Calculated properties

When CsK2Cu3P2 (space group R-3m) is calculated with DFT (r2SCAN), the volume per atom is 24.6 Å³ per atom.

We ran DFT (r2SCAN) on CsCO2N4 (space group P-1) and found that its ΔE_f is -0.18 eV/atom.

We ran DFT-PBEsol on UNiSi (space group Pnma) (compare: mixture) and found that its V_PBEsol is 15.09 Å³ per atom, its PBEsol formation energy is -0.519 eV/atom and its maximum local magnetic moment (PBEsol) is 0.00 Bohr magnetons.

When Li2CrO3 (space group C2/m) (bands: r2scan, kelvin: 600) is calculated with r²SCAN+DMFT on the frontier bands at 600 K, paramagnetic, the paramagnetic DMFT energy gap in a low-energy model of the frontier bands is 2.2 eV, the screened local moment along a single axis in paramagnetic frontier-band DMFT is 2 Bohr magnetons and the instantaneous local moment √⟨m_z²⟩ from DMFT for the frontier bands is 2 Bohr magnetons.